Computed values

Si segregated at the fcc Ir Σ5 (310)[001] symmetric tilt GB, 1.07 at/nm² of solute / PBEsol (remark: the same calculation in r2SCAN missed its lab check) / segregation energy at the most stable site, relative to the most stable site in bulk Ir (negative = bound): -0.86 eV